Calculations on HfMnRhGe (space group F-43m) with DFT-LDA (remark: without LO-TO splitting) yield a highest phonon wavenumber at q = 0 (without LO–TO splitting) of 246 cm^-1. With SevenNet-l3i5 (machine-learned potential), we obtain for YIrAl (space group P-62m) (remark: without LO-TO splitting) a highest phonon wavenumber at q = 0 (without LO–TO splitting) of 294 cm^-1. Calculations on Ti6MnCo (space group I4/mmm) with SevenNet-0 (machine-learned potential) (remark: without LO-TO splitting) yield a highest phonon wavenumber at q = 0 (without LO–TO splitting) of 235 cm^-1. With PET-OMat-S (machine-learned potential), we obtain for Ti3FeCu (space group Fmmm) (remark: without LO-TO splitting) a highest phonon wavenumber at q = 0 (without LO–TO splitting) of 321 cm^-1.